First-principles data

Compound & Case & Theory & Remark & C 1s core-level shift with respect to the C bound to H and 2 C atoms in gaseous Hacac [eV] \\
\hline
amorphous SiO$_2$ with 4.1 OH groups/nm² & C atom (in a molecule with no bond to the surface; bonded to H and 2 C) of intact adsorbed acetylacetone (enol), at a coverage of 0.69/nm² & PBEsol ΔSCF on r²SCAN+rVV10 geometries & not checked against measurements; one small patch, and a learned potential made the glass; the surface is metastable, as it has a lower form & -0.15 \\